Formula; Space group; System; Functional; Remark; Result
4H-silicon carbide; P6_3mc; Mg-for-Si substitution adjacent to a Ti-for-Si substitution (MgSi–TiSi), 4H polytype, charge 0, spin 1, on the quasi-cubic site of Si and the quasi-cubic site of Si, about C1 symmetry, nucleus: Ti with 4 C at 1.91 to 2.03 Å, part of the defect, 4.98 Å from the atom with the most spin; r2SCAN on HSE06 geometries; "not checked against measurements; the ground state is unsure; the sign means little, as η is near 1"; CQ(⁴⁷Ti) -17.4 MHz
ferroelectric orthorhombic hafnium oxide; -; F-for-O substitution adjacent to a Ti-for-Hf substitution (FO–TiHf), charge +2, spin 1/2, on the O site with 3 Hf at a mean 2.10 Å, about C1 symmetry, nucleus: Ti with 6 O at 1.88 to 2.10 Å and 1 F at 2.47 Å, part of the defect, 2.1 Å from the atom with the most spin; HSE; "not checked against measurements; the electron may be partly the host's own"; "CQ(⁴⁷Ti) 45.7 MHz; ηQ 0.14"
rock salt magnesium oxide; -; B-for-Mg substitution adjacent to a Ti-for-Mg substitution (BMg–TiMg), charge +2, spin 1/2, about C1 symmetry, nucleus: Ti with 6 O at 1.97 to 2.15 Å, part of the defect and with the most spin; PBEsol on HSE06 geometries; not checked against measurements; CQ(⁴⁷Ti) 34.7 MHz
quartz-type germanium dioxide; -; Ti-for-Ge substitution (TiGe), charge +1, spin 1/2, about C1 symmetry, nucleus: Ti with 4 O at 1.76 to 1.99 Å, part of the defect, 1.99 Å from the atom with the most spin; DD-PBE0 on HSE06 geometries; "not checked against measurements; a lower, rearranged state exists"; CQ(⁴⁷Ti) 61.1 MHz
wurtzite AlN; P63mc; O on N's site next to Ti on Al's site, charge -1, spin 3/2, about C1 symmetry, nucleus: Ti with 3 N at 2.06 to 2.21 Å and 1 O at 2.16 Å, part of the defect and with the most spin; HSE; not checked against measurements; "CQ(⁴⁷Ti) -26.2 MHz; ηQ 0.61"
antiferrodistortive strontium titanate; -; Pd-for-Ti substitution (PdTi), charge -2, spin 1, about Ci symmetry, nucleus: Ti with 6 O at 1.80 to 2.02 Å, 3.89 Å from the atom with the most spin, mean of 2 alike; PBEsol on HSE06 geometries; "not checked against measurements; some of the distortion may be the host's own"; CQ(⁴⁷Ti) -26.3 MHz
rutile titanium dioxide; -; vanadium-for-Ti substitution, charge -1, spin 1, about D2h symmetry, nucleus: Ti with 6 O at 1.92 to 2.02 Å, 3.54 Å from the atom with the most spin, mean of 4 alike; DD-PBE0 on HSE06 geometries; not checked against measurements; CQ(⁴⁷Ti) -13.5 MHz
HZO; Pc; F-for-O substitution adjacent to a Ti-for-Hf substitution (FO–TiHf), polar orthorhombic phase, Hf and Zr in alternate (001) planes, charge +2, spin 1/2, on the O site with 1 Hf and 2 Zr at a mean 2.11 Å, about C1 symmetry, nucleus: Ti with 6 O at 1.88 to 2.11 Å and 1 F at 2.44 Å, part of the defect, 2.1 Å from the atom with the most spin; r2SCAN on HSE06 geometries; not checked against measurements; CQ(⁴⁷Ti) 46.8 MHz